DFT results

rev-vdW-DF2 run on Ru(CO)4 adsorbed on Al-terminated RuAl(100) finished: shortest bond from adsorbate Ru to surface Al = 2.76 Å, shortest bond from adsorbate C to surface Al = 2.10 Å, longest Ru-C bond length within the adsorbate = 2.06 Å, longest C-O bond length within the adsorbate = 1.18 Å